Calculations on In2Fe2STe3 (P3m1) with PBEsol+SOC yield a net magnetic moment μ of 0.60 μ_B/atom.
With r2SCAN meta-GGA, we obtain for MgCd5Se6 (magnesium cadmium selenide) (C222) a V/N of 28.4 Å3/atom.